At the GGA-PBEsol level, In3N8V3 in P-6, no. 174 (-2.4% biaxial strain parallel to (0001)) (remark: doubtful: the gap is so narrow that the bands may be crossed or inverted) shows a calculated energy gap of 0.1 eV.
According to GGA-PBE, FeRbTe2 in C2/c, no. 15 has a maximum local spin moment of 2.931 μ_B.